Computed values

Task: estimate the r2SCAN+rVV10 on rev-vdW-DF2 geometries result for an ordered monolayer of the phosphonic acid C12H27O3P (R-PO(OH)2 → RPO3* + H2, R = dodecyl) on (111) face of bare aluminum (grafting density 4.15 molecules/nm², 2 per simulation cell) (remark: this kind of calculation missed its lab check; such changes were mostly too negative; a thicker slab binds a little more weakly).
Answer: change in work function on coating -1.21 eV